Relaxed structures from a DFT study of Co on Si's site near the interface of pseudomorphic Si0.75Ge0.25 on Si(001)

They can include metastable forms and reference structures, such as a clean host or a free molecule. Learned potentials proposed many of the starting structures, and made any amorphous part.

A periodic cell (CoGe30Si209, charge -2, net moment 3 μB), relaxed in HSE06:
240
Lattice="12.174 0 0 0 12.174 0 0 0 32.9198" pbc="T T T"
Si 7.914 0.599 0.685
Si 11.564 1.855 0.691
Si 3.037 3.032 0.71
Si 6.678 4.288 0.688
Ge 10.343 5.475 0.713
Si 1.83 6.683 0.708
Si 5.468 7.926 0.705
Ge 9.12 9.135 0.713
Ge 0.63 10.308 0.69
Si 4.27 11.565 0.713
Ge 0.013 0.026 2.088
Si 3.661 1.215 2.079
Ge 7.31 2.444 2.083
Si 10.971 3.633 2.106
Si 2.407 4.85 2.061
Si 6.105 6.11 2.055
Si 9.75 7.308 2.121
Si 1.232 8.477 2.109
Si 4.854 9.739 2.086
Si 8.469 10.98 2.088
Ge 4.249 5.497 3.443
Si 7.91 6.711 3.438
Si 1.868 0.61 3.467
Si 5.468 1.797 3.464
Si 9.165 3.032 3.477
Si 0.604 4.275 3.462
Si 11.581 7.891 3.476
Si 3.04 9.135 3.469
Si 6.667 10.354 3.461
Ge 10.305 11.569 3.5
Si 6.088 0.003 4.842
Si 3.61 7.32 4.848
Si 7.29 8.518 4.789
Si 10.972 9.704 4.829
Si 2.468 10.975 4.827
Si 9.721 1.249 4.895
Ge 1.214 2.433 4.872
Ge 4.87 3.625 4.886
Ge 8.533 4.88 4.859
Si 0.007 6.077 4.861
Si 7.888 0.648 6.223
Si 1.823 6.681 6.233
Ge 5.479 7.885 6.215
Ge 9.129 9.082 6.202
Ge 0.619 10.362 6.224
Si 4.261 11.617 6.206
Si 11.538 1.823 6.272
Si 3.03 3.05 6.296
Si 6.709 4.254 6.274
Si 10.385 5.464 6.257
Si 12.172 0.021 7.644
Si 3.658 1.224 7.629
Si 7.303 2.439 7.63
Si 10.967 3.647 7.639
Si 2.431 4.878 7.636
Si 6.078 6.051 7.638
Si 9.714 7.249 7.618
Si 1.21 8.497 7.593
Ge 4.879 9.789 7.611
Ge 8.543 10.985 7.614
Si 1.829 0.621 8.989
Si 5.474 1.863 8.995
Si 9.136 3.028 8.994
Si 0.613 4.266 9.011
Si 4.261 5.444 9.006
Si 7.905 6.648 8.985
Ge 11.544 7.916 9.002
Ge 3.009 9.132 9.021
Si 6.717 10.367 9.003
Si 10.378 11.576 9.034
Ge 6.112 0.03 10.391
Si 9.73 1.214 10.378
Si 1.258 2.441 10.356
Si 4.864 3.646 10.405
Si 8.489 4.831 10.352
Si 0.023 6.086 10.386
Ge 3.663 7.262 10.44
Ge 7.31 8.515 10.377
Si 10.957 9.763 10.423
Si 2.38 10.987 10.385
Ge 10.318 5.508 11.74
Si 7.947 0.636 11.803
Ge 11.59 1.804 11.754
Si 3.018 3.073 11.766
Si 6.696 4.282 11.757
Si 1.799 6.643 11.804
Si 5.529 7.845 11.813
Si 9.139 9.156 11.786
Si 0.615 10.335 11.784
Ge 4.22 11.576 11.79
Si 7.291 2.461 13.133
Si 1.271 8.518 13.132
Si 3.611 1.261 13.154
Ge 10.941 3.66 13.199
Si 2.489 4.878 13.165
Si 6.064 6.037 13.181
Si 9.709 7.339 13.159
Ge 4.878 9.688 13.193
Si 8.526 10.968 13.159
Si 0.014 12.136 13.169
Si 1.825 0.595 14.525
Si 9.064 3.073 14.539
Si 0.664 4.273 14.488
Co 4.264 5.48 14.528
Si 7.897 6.689 14.499
Ge 11.577 7.948 14.509
Si 10.353 11.555 14.521
Ge 5.461 1.846 14.564
Si 3.03 9.093 14.593
Si 6.734 10.338 14.559
Ge 9.713 1.225 15.911
Ge 1.241 2.45 15.917
Si 4.857 3.731 15.911
Si 8.493 4.892 15.91
Ge 0.039 6.07 15.929
Si 3.67 7.255 15.894
Si 7.305 8.494 15.901
Si 10.947 9.769 15.925
Si 2.43 10.955 15.891
Si 6.084 12.14 15.914
Si 7.873 0.592 17.304
Si 11.564 1.836 17.305
Si 3.108 3.047 17.3
Si 6.68 4.249 17.279
Si 10.325 5.465 17.277
Si 1.883 6.729 17.305
Si 5.454 7.925 17.261
Si 9.121 9.123 17.268
Si 0.611 10.361 17.275
Si 4.251 11.553 17.273
Si -0.001 0.002 18.649
Si 3.651 1.207 18.648
Si 2.447 4.872 18.642
Si 6.085 6.096 18.622
Si 9.738 7.301 18.636
Si 1.209 8.53 18.649
Si 4.877 9.738 18.642
Si 8.513 10.944 18.647
Si 7.309 2.444 18.651
Si 10.948 3.658 18.655
Si 1.829 0.602 20.011
Si 5.48 1.825 20.004
Si 9.132 3.034 20.017
Si 0.616 4.268 19.998
Si 4.269 5.483 20
Si 7.904 6.699 19.993
Si 11.558 7.919 20.004
Si 3.043 9.137 20
Si 6.689 10.353 20.014
Si 10.344 11.56 20.003
Si 6.092 0.007 21.372
Si 9.744 1.211 21.373
Si 1.217 2.437 21.36
Si 4.871 3.655 21.361
Si 8.519 4.873 21.359
Si -0.001 6.09 21.361
Si 3.651 7.307 21.36
Si 7.301 8.521 21.365
Si 10.947 9.738 21.37
Si 2.434 10.953 21.372
Si 7.916 0.609 22.733
Si 11.571 1.824 22.727
Si 3.043 3.047 22.72
Si 6.696 4.261 22.724
Si 10.346 5.479 22.72
Si 1.825 6.698 22.722
Si 5.475 7.914 22.724
Si 9.123 9.132 22.73
Si 0.605 10.344 22.728
Si 4.261 11.569 22.727
Si 3.651 1.221 24.084
Si 7.307 2.438 24.087
Si 10.956 3.653 24.083
Si 2.433 4.871 24.082
Si 6.085 6.087 24.084
Si 9.738 7.303 24.085
Si 1.214 8.52 24.087
Si 4.869 9.741 24.085
Si 8.52 10.957 24.093
Si 0.001 12.173 24.089
Si 1.827 0.611 25.447
Si 5.478 1.827 25.444
Si 9.132 3.044 25.448
Si 0.607 4.263 25.444
Si 4.259 5.478 25.443
Si 7.912 6.694 25.445
Si 11.562 7.912 25.448
Si 3.042 9.133 25.444
Si 6.692 10.348 25.45
Si 10.348 11.567 25.45
Si 6.083 0.001 26.807
Si 9.739 1.219 26.811
Si 1.216 2.438 26.807
Si 4.868 3.652 26.803
Si 8.519 4.867 26.808
Si 12.171 6.086 26.809
Si 3.651 7.305 26.801
Si 7.305 8.52 26.806
Si 10.957 9.739 26.809
Si 2.436 10.959 26.806
Si 7.908 0.609 28.167
Si 11.566 1.831 28.171
Si 3.045 3.046 28.166
Si 6.691 4.258 28.167
Si 10.344 5.474 28.168
Si 1.827 6.699 28.164
Si 5.478 7.909 28.16
Si 9.13 9.132 28.168
Si 0.611 10.35 28.165
Si 4.258 11.567 28.17
Si 0.005 0.002 29.526
Si 3.651 1.222 29.531
Si 7.297 2.431 29.531
Si 10.955 3.654 29.537
Si 2.436 4.874 29.525
Si 6.078 6.084 29.525
Si 9.733 7.301 29.524
Si 1.221 8.525 29.526
Si 4.872 9.735 29.519
Si 8.52 10.96 29.529
Si 1.827 0.61 30.892
Si 5.473 1.827 30.9
Si 9.123 3.039 30.89
Si 0.616 4.265 30.889
Si 4.255 5.48 30.896
Si 7.901 6.696 30.881
Si 11.564 7.908 30.874
Si 3.054 9.125 30.886
Si 6.691 10.349 30.885
Si 10.351 11.574 30.883
Si 8.493 4.866 32.235
Si 0.02 6.099 32.243
Si 7.273 8.514 32.24
Si 10.953 9.735 32.217
Si 2.474 10.961 32.237
Si 9.742 1.218 32.258
Si 1.22 2.438 32.253
Si 4.855 3.654 32.262
Si 3.649 7.304 32.265
Si 6.086 12.17 32.256

A periodic cell (CoGe30Si209, charge -2, net moment 1 μB), relaxed in HSE06:
240
Lattice="12.174 0 0 0 12.174 0 0 0 32.9198" pbc="T T T"
Si 7.919 0.598 0.687
Si 11.568 1.855 0.693
Si 3.042 3.031 0.712
Si 6.684 4.287 0.691
Ge 10.348 5.474 0.718
Si 1.834 6.682 0.71
Si 5.473 7.924 0.708
Ge 9.125 9.133 0.716
Ge 0.634 10.306 0.691
Si 4.275 11.563 0.713
Ge 0.019 0.025 2.089
Si 3.669 1.213 2.078
Ge 7.317 2.443 2.086
Si 10.976 3.631 2.11
Si 2.412 4.848 2.064
Si 6.111 6.109 2.058
Si 9.757 7.308 2.126
Si 1.236 8.476 2.111
Si 4.86 9.737 2.088
Si 8.475 10.978 2.09
Ge 4.255 5.494 3.446
Si 7.916 6.708 3.443
Si 1.877 0.605 3.465
Si 5.476 1.794 3.466
Si 9.172 3.027 3.483
Si 0.611 4.273 3.465
Si 11.588 7.892 3.482
Si 3.045 9.131 3.47
Si 6.672 10.351 3.462
Ge 10.312 11.566 3.5
Si 6.095 -0.001 4.843
Si 3.617 7.318 4.85
Si 7.297 8.517 4.793
Si 10.982 9.708 4.835
Si 2.474 10.97 4.827
Si 9.729 1.241 4.901
Ge 1.226 2.428 4.869
Ge 4.878 3.621 4.887
Ge 8.541 4.876 4.863
Si 0.014 6.076 4.863
Si 7.894 0.637 6.229
Si 1.83 6.679 6.236
Ge 5.487 7.881 6.217
Ge 9.138 9.082 6.205
Ge 0.63 10.366 6.233
Si 4.268 11.611 6.204
Si 11.554 1.814 6.269
Si 3.038 3.045 6.298
Si 6.717 4.246 6.277
Si 10.395 5.461 6.26
Si 3.664 1.215 7.628
Si 7.313 2.429 7.631
Si 10.99 3.637 7.63
Si 2.44 4.875 7.637
Si 6.087 6.045 7.638
Si 9.725 7.25 7.619
Si 1.218 8.497 7.596
Ge 4.887 9.786 7.612
Ge 8.546 10.976 7.629
Si 0.015 0.027 7.66
Si 1.845 0.636 9.013
Si 5.481 1.84 8.99
Si 9.164 3.008 8.975
Si 0.625 4.263 9.015
Si 4.271 5.439 9.005
Si 7.916 6.643 8.981
Ge 11.554 7.916 9.005
Ge 3.016 9.139 9.021
Si 6.719 10.346 9.02
Si 10.389 11.573 9.041
Si 8.538 4.818 10.315
Ge 6.117 0.014 10.403
Si 9.749 1.211 10.385
Si 1.291 2.468 10.389
Si 4.875 3.627 10.388
Si 0.029 6.082 10.385
Ge 3.659 7.262 10.43
Ge 7.302 8.486 10.4
Si 10.958 9.757 10.43
Si 2.387 10.989 10.395
Si 6.758 4.207 11.68
Ge 10.331 5.503 11.741
Si 7.965 0.618 11.804
Ge 11.611 1.813 11.762
Si 3.057 3.128 11.811
Si 1.8 6.648 11.8
Si 5.512 7.785 11.835
Si 9.137 9.142 11.792
Si 0.614 10.34 11.789
Ge 4.225 11.564 11.812
Si 7.331 2.445 13.131
Si 6.064 5.88 13.116
Si 1.25 8.515 13.129
Si 3.637 1.278 13.164
Ge 11.005 3.681 13.209
Si 2.634 4.998 13.226
Si 9.679 7.319 13.161
Ge 4.866 9.65 13.21
Si 8.528 10.954 13.165
Si 0.025 12.142 13.177
Si 1.844 0.6 14.529
Si 9.107 3.085 14.536
Si 0.75 4.319 14.49
Co 4.362 5.678 14.543
Si 7.848 6.649 14.493
Ge 11.552 7.94 14.511
Si 10.356 11.555 14.522
Ge 5.476 1.915 14.576
Si 3.006 9.051 14.61
Si 6.72 10.344 14.562
Si 4.887 3.896 15.84
Ge 9.724 1.23 15.91
Ge 1.267 2.469 15.914
Si 8.496 4.885 15.92
Ge 0.024 6.072 15.941
Si 7.267 8.477 15.89
Si 10.932 9.764 15.926
Si 2.43 10.944 15.892
Si 6.078 12.17 15.907
Si 3.542 7.196 15.97
Si 7.875 0.595 17.299
Si 11.579 1.852 17.298
Si 3.151 3.11 17.256
Si 6.686 4.247 17.288
Si 10.317 5.466 17.284
Si 5.414 7.894 17.25
Si 9.096 9.11 17.259
Si 0.598 10.368 17.274
Si 4.25 11.564 17.268
Si 1.795 6.743 17.392
Si -0.001 0.016 18.643
Si 3.662 1.245 18.616
Si 6.085 6.094 18.629
Si 9.729 7.305 18.64
Si 4.865 9.734 18.627
Si 8.506 10.94 18.638
Si 7.309 2.438 18.654
Si 10.947 3.66 18.658
Si 2.438 4.871 18.659
Si 1.173 8.569 18.694
Si 1.838 0.624 19.99
Si 5.478 1.827 20.004
Si 9.129 3.036 20.018
Si 0.609 4.266 20.01
Si 4.266 5.489 20.007
Si 7.899 6.704 20
Si 11.53 7.933 20.029
Si 3.04 9.149 20.008
Si 6.679 10.349 20.005
Si 10.339 11.565 19.995
Si 6.086 0.006 21.367
Si 9.739 1.212 21.371
Si 1.214 2.437 21.365
Si 4.869 3.658 21.363
Si 8.516 4.876 21.361
Si 12.168 6.096 21.366
Si 3.648 7.314 21.363
Si 7.296 8.528 21.368
Si 10.932 9.754 21.384
Si 2.437 10.975 21.365
Si 7.91 0.61 22.73
Si 11.567 1.822 22.729
Si 3.042 3.05 22.723
Si 6.694 4.264 22.726
Si 10.343 5.482 22.724
Si 1.822 6.704 22.724
Si 5.471 7.919 22.727
Si 9.112 9.142 22.74
Si 0.606 10.357 22.722
Si 4.26 11.575 22.73
Si 0 0.002 24.093
Si 3.651 1.226 24.088
Si 7.305 2.439 24.087
Si 10.954 3.654 24.084
Si 2.431 4.875 24.083
Si 6.084 6.091 24.085
Si 9.735 7.308 24.087
Si 1.213 8.529 24.084
Si 4.866 9.746 24.088
Si 8.512 10.965 24.101
Si 1.826 0.614 25.45
Si 5.478 1.83 25.447
Si 9.13 3.044 25.448
Si 0.607 4.265 25.445
Si 4.258 5.481 25.444
Si 7.911 6.697 25.447
Si 11.562 7.917 25.446
Si 3.04 9.137 25.446
Si 6.687 10.352 25.456
Si 10.346 11.569 25.454
Si 6.081 0.005 26.813
Si 9.739 1.222 26.814
Si 1.217 2.442 26.809
Si 4.869 3.656 26.806
Si 8.519 4.869 26.808
Si 12.172 6.09 26.808
Si 3.65 7.308 26.802
Si 7.305 8.523 26.808
Si 10.956 9.741 26.811
Si 2.435 10.962 26.809
Si 7.909 0.61 28.17
Si 11.568 1.832 28.173
Si 3.046 3.048 28.168
Si 6.693 4.259 28.169
Si 10.345 5.476 28.168
Si 1.827 6.7 28.165
Si 5.478 7.911 28.163
Si 9.13 9.133 28.171
Si 0.611 10.351 28.168
Si 4.258 11.569 28.174
Si 0.006 0.004 29.528
Si 3.652 1.224 29.535
Si 7.3 2.433 29.534
Si 10.958 3.656 29.538
Si 2.438 4.875 29.527
Si 6.08 6.085 29.527
Si 9.735 7.301 29.525
Si 1.223 8.526 29.528
Si 4.874 9.736 29.522
Si 8.522 10.961 29.532
Si 1.829 0.611 30.894
Si 5.476 1.828 30.902
Si 9.126 3.04 30.893
Si 0.619 4.266 30.891
Si 4.258 5.48 30.898
Si 7.904 6.696 30.883
Si 11.566 7.908 30.876
Si 3.057 9.125 30.888
Si 6.694 10.348 30.887
Si 10.354 11.574 30.885
Si 8.497 4.867 32.239
Si 0.023 6.098 32.246
Si 7.277 8.514 32.242
Si 10.957 9.735 32.219
Si 2.478 10.96 32.239
Si 9.746 1.219 32.26
Si 1.223 2.439 32.255
Si 4.86 3.654 32.265
Si 3.653 7.304 32.267
Si 6.091 12.17 32.257

A periodic cell (CoGe30Si209, charge -3, net moment 2 μB), relaxed in HSE06:
240
Lattice="12.174 0 0 0 12.174 0 0 0 32.9198" pbc="T T T"
Si 7.915 0.599 0.685
Si 11.563 1.857 0.69
Si 3.037 3.032 0.71
Si 6.677 4.289 0.688
Ge 10.342 5.475 0.713
Si 1.83 6.684 0.709
Si 5.468 7.927 0.706
Ge 9.12 9.136 0.713
Ge 0.63 10.308 0.69
Si 4.269 11.566 0.714
Ge 0.012 0.027 2.088
Si 3.661 1.216 2.079
Ge 7.309 2.445 2.083
Si 10.971 3.634 2.106
Si 2.405 4.85 2.061
Si 6.105 6.11 2.054
Si 9.749 7.309 2.122
Si 1.231 8.477 2.111
Si 4.853 9.739 2.087
Si 8.468 10.98 2.088
Ge 4.248 5.497 3.442
Si 7.908 6.712 3.438
Si 1.868 0.611 3.467
Si 5.468 1.798 3.464
Si 9.165 3.033 3.477
Si 0.603 4.277 3.462
Si 11.58 7.891 3.477
Si 3.039 9.136 3.47
Si 6.666 10.355 3.461
Ge 10.304 11.569 3.501
Si 6.087 0.004 4.841
Si 3.609 7.321 4.848
Si 7.289 8.518 4.789
Si 10.972 9.705 4.829
Si 2.467 10.975 4.826
Si 9.72 1.25 4.895
Ge 1.213 2.434 4.872
Ge 4.869 3.626 4.885
Ge 8.531 4.88 4.858
Si 0.005 6.077 4.861
Si 7.887 0.649 6.223
Si 1.821 6.681 6.233
Ge 5.478 7.885 6.215
Ge 9.129 9.082 6.203
Ge 0.619 10.362 6.224
Si 4.26 11.619 6.206
Si 11.536 1.824 6.273
Si 3.029 3.05 6.296
Si 6.707 4.255 6.274
Si 10.384 5.465 6.257
Si 12.171 0.022 7.644
Si 3.657 1.224 7.629
Si 7.302 2.439 7.63
Si 10.965 3.648 7.64
Si 2.429 4.879 7.636
Si 6.076 6.051 7.638
Si 9.712 7.249 7.619
Si 1.209 8.497 7.593
Ge 4.878 9.79 7.611
Ge 8.542 10.986 7.614
Si 1.828 0.622 8.989
Si 5.473 1.864 8.995
Si 9.135 3.029 8.994
Si 0.612 4.266 9.011
Si 4.26 5.444 9.006
Si 7.903 6.648 8.985
Ge 11.543 7.917 9.002
Ge 3.008 9.133 9.021
Si 6.716 10.368 9.003
Si 10.377 11.577 9.035
Ge 6.111 0.031 10.39
Si 9.729 1.214 10.378
Si 1.257 2.441 10.356
Si 4.863 3.647 10.406
Si 8.488 4.831 10.352
Si 0.022 6.086 10.386
Ge 3.662 7.262 10.44
Ge 7.309 8.516 10.377
Si 10.956 9.763 10.423
Si 2.38 10.987 10.385
Ge 10.317 5.508 11.74
Si 7.947 0.636 11.803
Ge 11.589 1.804 11.754
Si 3.017 3.073 11.766
Si 6.696 4.282 11.758
Si 1.798 6.643 11.804
Si 5.529 7.846 11.813
Si 9.138 9.157 11.786
Si 0.615 10.335 11.784
Ge 4.219 11.577 11.79
Si 7.29 2.46 13.133
Si 1.271 8.518 13.132
Si 3.61 1.26 13.154
Ge 10.939 3.66 13.199
Si 2.487 4.877 13.166
Si 6.064 6.039 13.182
Si 9.709 7.34 13.158
Ge 4.877 9.689 13.193
Si 8.526 10.968 13.16
Si 0.014 12.136 13.169
Si 1.825 0.595 14.525
Si 9.064 3.073 14.539
Si 0.662 4.272 14.488
Co 4.264 5.479 14.529
Si 7.898 6.689 14.498
Ge 11.577 7.949 14.509
Si 10.353 11.555 14.521
Ge 5.461 1.844 14.565
Si 3.029 9.094 14.594
Si 6.734 10.338 14.559
Ge 9.713 1.224 15.911
Ge 1.24 2.45 15.917
Si 4.857 3.729 15.911
Si 8.494 4.891 15.91
Ge 0.04 6.07 15.929
Si 3.671 7.256 15.892
Si 7.306 8.494 15.901
Si 10.948 9.77 15.925
Si 2.43 10.956 15.891
Si 6.085 12.139 15.914
Si 7.873 0.592 17.305
Si 11.565 1.836 17.305
Si 3.109 3.046 17.301
Si 6.681 4.249 17.279
Si 10.326 5.465 17.277
Si 1.884 6.729 17.305
Si 5.455 7.925 17.261
Si 9.122 9.123 17.268
Si 0.611 10.36 17.275
Si 4.252 11.553 17.273
Si 0 0.001 18.649
Si 3.652 1.206 18.648
Si 2.448 4.871 18.642
Si 6.086 6.095 18.622
Si 9.738 7.301 18.636
Si 1.21 8.529 18.649
Si 4.878 9.738 18.642
Si 8.514 10.943 18.647
Si 7.31 2.443 18.651
Si 10.949 3.657 18.655
Si 1.829 0.601 20.011
Si 5.481 1.824 20.004
Si 9.133 3.034 20.017
Si 0.617 4.267 19.998
Si 4.27 5.483 20.001
Si 7.905 6.698 19.993
Si 11.559 7.918 20.004
Si 3.044 9.136 20.001
Si 6.69 10.352 20.014
Si 10.344 11.56 20.003
Si 6.093 0.006 21.372
Si 9.744 1.21 21.373
Si 1.218 2.436 21.36
Si 4.872 3.655 21.361
Si 8.52 4.873 21.359
Si 0 6.089 21.361
Si 3.652 7.306 21.36
Si 7.302 8.52 21.365
Si 10.949 9.737 21.369
Si 2.435 10.952 21.372
Si 7.917 0.609 22.733
Si 11.572 1.823 22.727
Si 3.045 3.046 22.72
Si 6.697 4.261 22.724
Si 10.347 5.479 22.72
Si 1.826 6.698 22.722
Si 5.476 7.913 22.724
Si 9.124 9.131 22.73
Si 0.606 10.344 22.728
Si 4.263 11.568 22.727
Si 3.652 1.22 24.084
Si 7.307 2.437 24.087
Si 10.957 3.652 24.083
Si 2.434 4.871 24.082
Si 6.086 6.087 24.084
Si 9.739 7.302 24.085
Si 1.215 8.519 24.088
Si 4.87 9.74 24.085
Si 8.521 10.956 24.093
Si 0.003 12.172 24.089
Si 1.828 0.611 25.447
Si 5.479 1.827 25.444
Si 9.133 3.043 25.448
Si 0.609 4.263 25.444
Si 4.26 5.478 25.443
Si 7.913 6.693 25.446
Si 11.563 7.911 25.448
Si 3.043 9.133 25.444
Si 6.694 10.347 25.45
Si 10.349 11.566 25.45
Si 6.084 0 26.807
Si 9.74 1.219 26.811
Si 1.217 2.438 26.806
Si 4.869 3.652 26.803
Si 8.52 4.867 26.808
Si 12.172 6.086 26.808
Si 3.651 7.305 26.801
Si 7.306 8.519 26.806
Si 10.957 9.739 26.808
Si 2.436 10.959 26.805
Si 7.91 0.609 28.167
Si 11.567 1.831 28.17
Si 3.045 3.046 28.166
Si 6.692 4.257 28.167
Si 10.345 5.474 28.167
Si 1.827 6.699 28.164
Si 5.478 7.909 28.161
Si 9.13 9.132 28.169
Si 0.611 10.35 28.165
Si 4.259 11.567 28.17
Si 0.005 0.003 29.526
Si 3.652 1.222 29.531
Si 7.298 2.431 29.531
Si 10.955 3.653 29.537
Si 2.436 4.874 29.525
Si 6.078 6.082 29.525
Si 9.733 7.3 29.524
Si 1.221 8.525 29.526
Si 4.872 9.735 29.52
Si 8.521 10.959 29.53
Si 1.828 0.611 30.892
Si 5.473 1.827 30.9
Si 9.123 3.039 30.89
Si 0.616 4.266 30.889
Si 4.256 5.48 30.896
Si 7.901 6.696 30.881
Si 11.564 7.908 30.874
Si 3.054 9.125 30.887
Si 6.691 10.349 30.886
Si 10.351 11.575 30.883
Si 8.492 4.866 32.235
Si 0.02 6.098 32.243
Si 7.273 8.514 32.239
Si 10.953 9.735 32.216
Si 2.475 10.961 32.237
Si 9.742 1.219 32.257
Si 1.22 2.439 32.252
Si 4.855 3.653 32.262
Si 3.649 7.304 32.265
Si 6.086 12.17 32.256
